Simulation summary

formula	space group	case	experiment	method	remark	surface energy σ [J/m2]
ordered Mg0.25Zn0.75O(010) slab	Amm2	11.9 Å thick film	-	GGA-PBE	-	2.55
NiIn2 intermetallic	I4/mcm	(101) face, 4.2 Å thick film	-	GGA-PBEsol	doubtful: it includes the strain energy of another functional's geometry	1.06
sanmartinite (ZnWO4)	-	(001) face, 5.0 Å thick film	-	GGA-PBE	-	0.45
Y2CoAgBi2 intermetallic	R3m	(11-20) face, 4.6 Å thick film	-	GGA-PBE	doubtful: it includes the strain energy of another functional's geometry	0.83
B3NP2(100) slab	Imm2	9.0 Å thick film	-	MACE-MPA-0 (machine-learned potential)	-	1.12
Mg	R-3m	(0001) surface, 13.0 Å film	Mg (P63/mmc): mean surface energy 0.79 J/m²	GGA-PBEsol	-	0.62
zirconium platinum silicide (ZrPtSi2)	Pmn2_1	(010) face, 11.5 Å thick film	-	GGA-PBEsol	-	2.05
chromium boride (CrB4)	Immm	(110) face, 9.7 Å thick film	-	r²SCAN	doubtful: it includes the strain energy of another functional's geometry	2.45